DFT results

When CoPd2Cu (P4/mmm) is calculated with r2SCAN, the log moment slope with log volume is 0.08 and the hydrostatic bulk modulus is 175 GPa.
We ran r2SCAN on Mn2C (Pbcn) and found that its log moment slope with log volume is 1.09 and its hydrostatic bulk modulus is 156 GPa.
When Tm2Fe3Si5 (P4/mnc) is calculated with r2SCAN (remark: 4f moments left out), the log moment slope with log volume is 7.47 and the hydrostatic bulk modulus is 146 GPa.
We ran r2SCAN on Y2MnIr3 (P63/mmc) and found that its log moment slope with log volume is 0.82 and its hydrostatic bulk modulus is 167 GPa.
We ran r2SCAN on BaCoIrAs2 (I-4m2) and found that its log moment slope with log volume is 1.43 and its hydrostatic bulk modulus is 76.1 GPa.
When NiRh2Se4 (C2/m) is calculated with r2SCAN, the log moment slope with log volume is 2.03 and the hydrostatic bulk modulus is 73.3 GPa.
We ran r2SCAN on Ca2BiIrO6 (R-3) and found that its log moment slope with log volume is 0.91 and its hydrostatic bulk modulus is 124 GPa.
We ran r2SCAN on Cu2Cr3SbS8 (R-3m) and found that its log moment slope with log volume is 0.49 and its hydrostatic bulk modulus is 92.6 GPa.
Experiment gives Sc (P63/mmc) a bulk modulus of 56.7 GPa (α, hcp, 300 K). When hcp Sc (P63/mmc) is calculated with r2SCAN, the log moment slope with log volume is -0.06 and the hydrostatic bulk modulus is 57.1 GPa.
When Y3MnGa3Ge2 (P-62m) is calculated with r2SCAN, the log moment slope with log volume is 0.74 and the hydrostatic bulk modulus is 82.5 GPa.
When Fe4NiPt3 (C2/m) is calculated with r2SCAN, the log moment slope with log volume is 0.43 and the hydrostatic bulk modulus is 209 GPa.
When Ti3NbZn4 (Pmmm) is calculated with r2SCAN, the log moment slope with log volume is 6.15 and the hydrostatic bulk modulus is 131 GPa.